Simulation summary

r2SCAN+rVV10 with HSE06 band edges run on Ir(001) in contact with Hf-terminated SrHfO3(010) (orthorhombic perovskite type) finished: electron barrier = 3.08 eV
r2SCAN+rVV10 run on Pca21 ZrO2(210) on P-6m2 WC(11-20) (remark: an idealized interface; this method failed its lab check) finished: inverse interface capacitance with frozen ions = 1.3 m²/F, added equivalent oxide thickness with frozen ions = 0.4 Å
r2SCAN+rVV10 with HSE06 band edges run on hexagonal Pm(0001) contact to hexagonal InGaO3(0001) (remark: this method failed a lab check: a barrier's change between two metals on one substrate; 4f levels left out) finished: electron barrier = -0.47 eV, hole barrier = 3.77 eV
DFT (r2SCAN) run on crystalline MoNi/amorphous Al2O3, with 2 interfacial O atoms per nm² (remark: a learned potential made the glass; this method failed its lab check) finished: effective work function = 4.459 eV